Calculations on an O(i)^{×} center in ordered Ge0.25Si0.75O2 in C2 (24-atom simulation cell, with respect to the elemental phases) with DFT (PBEsol) yield a formation energy of 1.67 eV.
With SevenNet-0 (machine-learned potential), we obtain for a neutral O interstitial in Si in R-3m (under -2% of biaxial strain in the (111) plane, 32-atom cell, from the pure elements) a formation energy of -2.49 eV.
Calculations on an Al(i)^{×} center in indium aluminum arsenide In5AlAs6 in Cm (36-atom simulation cell, with respect to the elemental phases) with optB88-vdW (remark: doubtful: it includes the strain energy of another functional's geometry) yield a formation energy of 2.77 eV.
With DFT (PBEsol), we obtain for a V(Zr)^{×} center in ZrP2 (zirconium diphosphide) in Pnma (in the phosphorus-rich limit, using a cell of 24 atoms) a formation energy of 1.86 eV.
Calculations on a neutral H interstitial in GeSi4C in Imm2 (30-atom cell, from the pure elements) with DFT (PBEsol) (remark: doubtful: it includes the strain energy of another functional's geometry) yield a formation energy of 0.18 eV.
Calculations on a neutral O interstitial in Hf2GeSiO8 in I-4m2 (48-atom cell, from the pure elements) with MACE-MPA-0 (machine-learned potential) yield a formation energy of 2.47 eV.
Calculations on an As(Ga)^{×} center (site 1 of 2) in Al4As5Ga2P in P3m1 (36-atom simulation cell, with respect to the elemental phases) with DFT (PBE) (remark: doubtful: it includes the strain energy of another functional's geometry) yield a formation energy of 2.08 eV.
Calculations on an In(i)^{×} center in ordered InP0.25As0.75 in Pmm2 (32-atom simulation cell, with respect to the elemental phases) with PET-MAD-S 1.6 (machine-learned potential) yield a formation energy of 2.24 eV.
Calculations on a V(Ge)^{×} center (site 1 of 6) in Ge6Si in C2/m (in the silicon-rich limit, using a cell of 42 atoms) with DFT (PBE) (remark: doubtful) yield a formation energy of 2.53 eV.
Calculations on a Li(I)^{×} center in hexagonal lithium iodate (30-atom simulation cell, with respect to the elemental phases) with PBEsol+D3(BJ) (remark: doubtful: it includes the strain energy of another functional's geometry) yield a formation energy of 3.91 eV.
Calculations on an Ag(i)^{×} center in silver antimonide Ag3Sb in Pmmn (in the silver-rich limit, using a cell of 32 atoms) with DFT (PBE) yield a formation energy of 1.89 eV.
With WC, we obtain for a neutral W vacancy in WO3 in P4/nmm (32-atom cell, O-rich) (remark: doubtful: it includes the strain energy of another functional's geometry) a formation energy of 8.39 eV.